Calculated properties

1. Y5CoBi2 in Pnma, orthorhombic: r2SCAN+rVV10 net magnetization 0.017 T, spin polarisation P(E_F) -63 %